Relaxed structures from a DFT study of Al(N(CH3)2)(CH3O) adsorbed on Al-terminated D023-ZrAl3(110)

They can include metastable forms and reference structures, such as a clean host or a free molecule. Learned potentials proposed many of the starting structures, and made any amorphous part.

A slab (Al67C3H9NOZr18), relaxed in rev-vdW-DF2 with the first 48 atoms held:
99
Lattice="12.1265 0 0 -0.2084 12.1247 0 0 0 25" pbc="T T F"
Al 6.063 0 6
Al 0.993 1.01 6
Al 8.05 2.021 6
Al 2.979 3.031 6
Al 10.036 4.042 6
Al 4.966 5.052 6
Al -0.104 6.062 6
Al 6.952 7.073 6
Al 1.882 8.083 6
Al 8.938 9.094 6
Al 3.869 10.104 6
Al 10.925 11.114 6
Al 3.529 0.505 7.417
Zr 10.662 1.439 7.417
Zr 5.437 2.602 7.417
Al 0.444 3.537 7.417
Al 7.502 4.546 7.417
Zr 2.508 5.481 7.417
Zr 9.41 6.644 7.417
Al 4.416 7.579 7.417
Al 11.474 8.588 7.417
Zr 6.481 9.523 7.417
Zr 1.256 10.685 7.417
Al 8.389 11.62 7.417
Al 6.063 0 8.834
Al 0.993 1.01 8.834
Al 8.05 2.021 8.834
Al 2.979 3.031 8.834
Al 10.036 4.042 8.834
Al 4.966 5.052 8.834
Al -0.104 6.062 8.834
Al 6.952 7.073 8.834
Al 1.882 8.083 8.834
Al 8.938 9.094 8.834
Al 3.869 10.104 8.834
Al 10.925 11.114 8.834
Zr 3.451 0.581 10.25
Al 10.584 1.516 10.25
Al 5.515 2.525 10.25
Zr 0.522 3.46 10.25
Zr 7.423 4.623 10.25
Al 2.43 5.558 10.25
Al 9.488 6.567 10.25
Zr 4.495 7.502 10.25
Zr 11.396 8.665 10.25
Al 6.403 9.599 10.25
Al 1.334 10.608 10.25
Zr 8.467 11.543 10.25
Al 6.062 -0.001 11.576
Al 8.049 2.027 11.584
Al 10.036 4.048 11.588
Al 12.017 6.06 11.587
Al 1.885 8.085 11.579
Al 3.86 10.115 11.635
Al 1.017 1.02 11.729
Al 2.967 3.013 11.728
Al 4.975 5.06 11.718
Al 6.938 7.046 11.725
Al 8.965 9.105 11.722
Al 10.925 11.108 11.714
Zr 10.663 1.459 13.046
Zr 2.49 5.481 13.046
Zr 6.471 9.539 12.985
Zr 5.447 2.594 13.059
Zr 9.399 6.661 13.092
Zr 1.266 10.664 13.077
Al 4.43 7.547 13.301
Al 8.497 11.541 13.332
Al 3.504 0.513 13.439
Al 0.512 3.47 13.416
Al 7.441 4.597 13.385
Al 11.378 8.667 13.485
Al 6.126 0.039 14.204
Al 8.067 2.02 14.238
Al 10.037 4.052 14.241
Al 12.012 6.058 14.24
Al 1.841 8.058 14.219
Al 3.818 10.04 14.446
Al 4.973 5.092 14.537
Al 6.927 7.053 14.531
Al 10.928 11.133 14.536
Al 1.018 1.018 14.553
Al 2.976 3.012 14.552
Al 8.889 9.116 14.723
Al 6.301 9.717 15.642
N 4.547 9.831 16.449
H 4.294 7.719 16.521
O 7.923 9.583 16.471
H 4.572 11.934 16.788
C 4.043 8.61 17.117
H 2.945 8.657 17.228
C 4.201 11.014 17.268
H 8.742 11.339 17.269
H 3.106 11.101 17.37
C 8.511 10.304 17.569
H 9.44 9.8 17.872
H 4.486 8.501 18.123
H 4.641 10.941 18.278
H 7.814 10.313 18.42

A slab (Al67C3H9NOZr18), relaxed in rev-vdW-DF2 with the first 48 atoms held:
99
Lattice="12.1265 0 0 -0.2084 12.1247 0 0 0 25" pbc="T T F"
Al 6.063 0 6
Al 0.993 1.01 6
Al 8.05 2.021 6
Al 2.979 3.031 6
Al 10.036 4.042 6
Al 4.966 5.052 6
Al -0.104 6.062 6
Al 6.952 7.073 6
Al 1.882 8.083 6
Al 8.938 9.094 6
Al 3.869 10.104 6
Al 10.925 11.114 6
Al 3.529 0.505 7.417
Zr 10.662 1.439 7.417
Zr 5.437 2.602 7.417
Al 0.444 3.537 7.417
Al 7.502 4.546 7.417
Zr 2.508 5.481 7.417
Zr 9.41 6.644 7.417
Al 4.416 7.579 7.417
Al 11.474 8.588 7.417
Zr 6.481 9.523 7.417
Zr 1.256 10.685 7.417
Al 8.389 11.62 7.417
Al 6.063 0 8.834
Al 0.993 1.01 8.834
Al 8.05 2.021 8.834
Al 2.979 3.031 8.834
Al 10.036 4.042 8.834
Al 4.966 5.052 8.834
Al -0.104 6.062 8.834
Al 6.952 7.073 8.834
Al 1.882 8.083 8.834
Al 8.938 9.094 8.834
Al 3.869 10.104 8.834
Al 10.925 11.114 8.834
Zr 3.451 0.581 10.25
Al 10.584 1.516 10.25
Al 5.515 2.525 10.25
Zr 0.522 3.46 10.25
Zr 7.423 4.623 10.25
Al 2.43 5.558 10.25
Al 9.488 6.567 10.25
Zr 4.495 7.502 10.25
Zr 11.396 8.665 10.25
Al 6.403 9.599 10.25
Al 1.334 10.608 10.25
Zr 8.467 11.543 10.25
Al 8.053 2.025 11.585
Al 10.034 4.041 11.587
Al 12.02 6.07 11.588
Al 1.89 8.081 11.56
Al 3.87 10.097 11.626
Al 5.858 12.122 11.563
Al 1.011 1.027 11.724
Al 2.976 3.029 11.708
Al 4.983 5.07 11.724
Al 6.933 7.06 11.727
Al 8.948 9.104 11.715
Al 10.906 11.105 11.715
Zr 5.455 2.597 13.046
Zr 2.499 5.498 13.05
Zr 9.406 6.628 13.048
Zr 10.672 1.437 13.074
Zr 6.478 9.539 13.052
Zr 1.256 10.661 13.06
Al 11.376 8.635 13.331
Al 3.475 0.556 13.381
Al 0.513 3.488 13.433
Al 7.432 4.612 13.413
Al 4.456 7.546 13.411
Al 8.455 11.559 13.382
Al 6.116 0.018 14.188
Al 8.066 2.028 14.237
Al 10.034 4.042 14.241
Al 12.009 6.063 14.24
Al 1.833 8.066 14.186
Al 3.997 10.108 14.407
Al 2.994 3.041 14.506
Al 8.947 9.104 14.541
Al 10.893 11.111 14.527
Al 4.974 5.074 14.552
Al 6.931 7.07 14.555
Al 0.944 1.074 14.668
Al 1.762 10.899 15.688
O 1.39 0.335 16.445
N 3.446 10.348 16.448
H 4.339 0.23 16.645
H 2.953 8.289 16.694
H 4.606 8.723 17.195
C 3.558 9.07 17.182
H 5.301 11.113 17.169
C 4.23 11.383 17.153
H 2.375 1.795 17.568
C 1.539 1.083 17.661
H 0.61 1.639 17.856
H 3.21 9.181 18.224
H 3.888 11.492 18.197
H 1.733 0.396 18.496

A slab (Al67C3H9NOZr18), relaxed in rev-vdW-DF2 with the first 48 atoms held:
99
Lattice="12.1265 0 0 -0.2084 12.1247 0 0 0 25" pbc="T T F"
Al 6.063 0 6
Al 0.993 1.01 6
Al 8.05 2.021 6
Al 2.979 3.031 6
Al 10.036 4.042 6
Al 4.966 5.052 6
Al -0.104 6.062 6
Al 6.952 7.073 6
Al 1.882 8.083 6
Al 8.938 9.094 6
Al 3.869 10.104 6
Al 10.925 11.114 6
Al 3.529 0.505 7.417
Zr 10.662 1.439 7.417
Zr 5.437 2.602 7.417
Al 0.444 3.537 7.417
Al 7.502 4.546 7.417
Zr 2.508 5.481 7.417
Zr 9.41 6.644 7.417
Al 4.416 7.579 7.417
Al 11.474 8.588 7.417
Zr 6.481 9.523 7.417
Zr 1.256 10.685 7.417
Al 8.389 11.62 7.417
Al 6.063 0 8.834
Al 0.993 1.01 8.834
Al 8.05 2.021 8.834
Al 2.979 3.031 8.834
Al 10.036 4.042 8.834
Al 4.966 5.052 8.834
Al -0.104 6.062 8.834
Al 6.952 7.073 8.834
Al 1.882 8.083 8.834
Al 8.938 9.094 8.834
Al 3.869 10.104 8.834
Al 10.925 11.114 8.834
Zr 3.451 0.581 10.25
Al 10.584 1.516 10.25
Al 5.515 2.525 10.25
Zr 0.522 3.46 10.25
Zr 7.423 4.623 10.25
Al 2.43 5.558 10.25
Al 9.488 6.567 10.25
Zr 4.495 7.502 10.25
Zr 11.396 8.665 10.25
Al 6.403 9.599 10.25
Al 1.334 10.608 10.25
Zr 8.467 11.543 10.25
Al 8.052 2.013 11.584
Al 10.039 4.039 11.573
Al -0.098 6.053 11.63
Al 1.877 8.083 11.582
Al 3.874 10.107 11.588
Al 5.855 12.118 11.588
Al 1.006 1.028 11.728
Al 2.956 3.021 11.729
Al 4.962 5.058 11.711
Al 6.923 7.062 11.721
Al 8.953 9.118 11.728
Al 10.914 11.105 11.72
Zr 5.44 2.582 13.046
Zr 9.416 6.619 12.982
Zr 1.274 10.685 13.046
Zr 10.654 1.451 13.061
Zr 2.492 5.502 13.078
Zr 6.49 9.504 13.091
Al 7.395 4.625 13.341
Al 11.454 8.621 13.29
Al 3.465 0.569 13.414
Al 0.474 3.523 13.447
Al 8.452 11.571 13.376
Al 4.505 7.5 13.484
Al 8.038 2.023 14.232
Al 9.982 4.024 14.202
Al 1.91 8.105 14.225
Al 3.876 10.104 14.242
Al 5.857 12.112 14.242
Al -0.068 6.115 14.43
Al 4.95 5.029 14.525
Al 8.97 9.134 14.527
Al 10.919 11.076 14.539
Al 1.001 1.028 14.55
Al 2.959 3.018 14.553
Al 6.996 7.046 14.741
Al 9.576 6.593 15.647
O 11.288 6.382 16.273
H 7.66 4.494 16.485
N 7.927 6.598 16.657
H -0.111 8.161 17.119
C 7.503 5.298 17.22
C 11.977 7.079 17.332
H 8.001 8.638 17.253
H 0.875 6.687 17.409
H 6.43 5.321 17.48
C 7.69 7.662 17.655
H 6.616 7.721 17.906
H 8.075 5.06 18.135
H 11.452 6.908 18.283
H 8.252 7.466 18.587

A slab (Al67C3H9NOZr18), relaxed in rev-vdW-DF2 with the first 48 atoms held:
99
Lattice="12.1265 0 0 -0.2084 12.1247 0 0 0 25" pbc="T T F"
Al 6.063 0 6
Al 0.993 1.01 6
Al 8.05 2.021 6
Al 2.979 3.031 6
Al 10.036 4.042 6
Al 4.966 5.052 6
Al -0.104 6.062 6
Al 6.952 7.073 6
Al 1.882 8.083 6
Al 8.938 9.094 6
Al 3.869 10.104 6
Al 10.925 11.114 6
Al 3.529 0.505 7.417
Zr 10.662 1.439 7.417
Zr 5.437 2.602 7.417
Al 0.444 3.537 7.417
Al 7.502 4.546 7.417
Zr 2.508 5.481 7.417
Zr 9.41 6.644 7.417
Al 4.416 7.579 7.417
Al 11.474 8.588 7.417
Zr 6.481 9.523 7.417
Zr 1.256 10.685 7.417
Al 8.389 11.62 7.417
Al 6.063 0 8.834
Al 0.993 1.01 8.834
Al 8.05 2.021 8.834
Al 2.979 3.031 8.834
Al 10.036 4.042 8.834
Al 4.966 5.052 8.834
Al -0.104 6.062 8.834
Al 6.952 7.073 8.834
Al 1.882 8.083 8.834
Al 8.938 9.094 8.834
Al 3.869 10.104 8.834
Al 10.925 11.114 8.834
Zr 3.451 0.581 10.25
Al 10.584 1.516 10.25
Al 5.515 2.525 10.25
Zr 0.522 3.46 10.25
Zr 7.423 4.623 10.25
Al 2.43 5.558 10.25
Al 9.488 6.567 10.25
Zr 4.495 7.502 10.25
Zr 11.396 8.665 10.25
Al 6.403 9.599 10.25
Al 1.334 10.608 10.25
Zr 8.467 11.543 10.25
Al 8.051 2.013 11.566
Al 10.039 4.042 11.584
Al 12.021 6.061 11.584
Al 1.879 8.083 11.587
Al 3.87 10.106 11.574
Al 5.845 12.123 11.635
Al 1.009 1.023 11.724
Al 2.968 3.011 11.722
Al 4.977 5.062 11.713
Al 6.944 7.064 11.707
Al 8.954 9.121 11.742
Al 10.912 11.102 11.72
Zr 10.663 1.451 13.048
Zr 5.457 2.601 13.048
Zr 2.495 5.479 13.05
Zr 9.409 6.651 13.06
Zr 6.447 9.528 13.075
Zr 1.257 10.674 13.057
Al 8.412 11.605 13.329
Al 3.515 0.535 13.414
Al 0.515 3.468 13.423
Al 7.447 4.609 13.377
Al 4.471 7.48 13.363
Al 11.41 8.655 13.406
Al 8.076 2.087 14.199
Al 10.05 4.053 14.235
Al 12.019 6.063 14.239
Al 1.869 8.069 14.241
Al 3.818 10.048 14.204
Al 6.117 0.117 14.423
Al 1.016 1.012 14.55
Al 2.985 3.003 14.547
Al 4.977 5.046 14.533
Al 6.97 7.03 14.517
Al 8.937 9.104 14.592
Al 10.884 11.107 14.553
Al 6.239 9.827 15.852
N 6.092 11.721 16.347
H 8.203 11.978 16.469
H 3.987 11.647 16.672
C 7.503 0.112 17.036
H 7.457 1.213 17.136
C 4.896 12.034 17.161
H 4.99 1.003 17.271
H 6.784 7.111 17.357
O 6.044 9.073 17.389
H 5.032 7.276 17.67
C 6.017 7.745 17.849
H 7.372 11.797 18.045
H 4.977 11.572 18.157
H 6.218 7.726 18.933

A slab (Al67C3H9NOZr18), relaxed in rev-vdW-DF2 with the first 48 atoms held:
99
Lattice="12.1265 0 0 -0.2084 12.1247 0 0 0 25" pbc="T T F"
Al 6.063 0 6
Al 0.993 1.01 6
Al 8.05 2.021 6
Al 2.979 3.031 6
Al 10.036 4.042 6
Al 4.966 5.052 6
Al -0.104 6.062 6
Al 6.952 7.073 6
Al 1.882 8.083 6
Al 8.938 9.094 6
Al 3.869 10.104 6
Al 10.925 11.114 6
Al 3.529 0.505 7.417
Zr 10.662 1.439 7.417
Zr 5.437 2.602 7.417
Al 0.444 3.537 7.417
Al 7.502 4.546 7.417
Zr 2.508 5.481 7.417
Zr 9.41 6.644 7.417
Al 4.416 7.579 7.417
Al 11.474 8.588 7.417
Zr 6.481 9.523 7.417
Zr 1.256 10.685 7.417
Al 8.389 11.62 7.417
Al 6.063 0 8.834
Al 0.993 1.01 8.834
Al 8.05 2.021 8.834
Al 2.979 3.031 8.834
Al 10.036 4.042 8.834
Al 4.966 5.052 8.834
Al -0.104 6.062 8.834
Al 6.952 7.073 8.834
Al 1.882 8.083 8.834
Al 8.938 9.094 8.834
Al 3.869 10.104 8.834
Al 10.925 11.114 8.834
Zr 3.451 0.581 10.25
Al 10.584 1.516 10.25
Al 5.515 2.525 10.25
Zr 0.522 3.46 10.25
Zr 7.423 4.623 10.25
Al 2.43 5.558 10.25
Al 9.488 6.567 10.25
Zr 4.495 7.502 10.25
Zr 11.396 8.665 10.25
Al 6.403 9.599 10.25
Al 1.334 10.608 10.25
Zr 8.467 11.543 10.25
Al 6.066 0.005 11.585
Al 8.048 2.018 11.588
Al 10.045 4.039 11.588
Al 12.021 6.072 11.562
Al 1.877 8.086 11.618
Al 3.866 10.111 11.579
Al 1.003 1.02 11.716
Al 2.971 3.012 11.713
Al 4.983 5.068 11.722
Al 6.955 7.072 11.695
Al 8.956 9.112 11.724
Al 10.911 11.095 11.727
Zr 10.645 1.435 13.047
Zr 9.43 6.632 13.047
Zr 6.472 9.54 13.045
Zr 5.433 2.614 13.077
Zr 2.484 5.482 13.059
Zr 1.269 10.68 13.055
Al 0.484 3.445 13.321
Al 3.471 0.561 13.384
Al 7.455 4.61 13.427
Al 4.476 7.515 13.383
Al 11.433 8.63 13.413
Al 8.45 11.555 13.408
Al 6.064 0.014 14.239
Al 8.048 2.018 14.244
Al 10.036 4.026 14.24
Al 12.003 6.014 14.196
Al 3.878 10.137 14.217
Al 1.864 8.194 14.375
Al 1.003 1.022 14.54
Al 2.964 3.002 14.509
Al 6.98 7.088 14.471
Al 8.956 9.107 14.549
Al 10.917 11.096 14.553
Al 5.04 5.017 14.699
Al 2.729 5.96 15.69
O 2.074 7.583 16.235
N 4.326 5.485 16.668
H 5.029 7.495 16.705
H 3.764 3.477 17.097
C 5.05 6.59 17.33
H 3.054 9.067 17.342
C 2.149 8.44 17.388
H 1.263 9.091 17.404
H 6.107 6.317 17.501
C 4.333 4.303 17.553
H 5.365 3.947 17.719
H 4.596 6.824 18.31
H 2.171 7.827 18.3
H 3.881 4.54 18.532
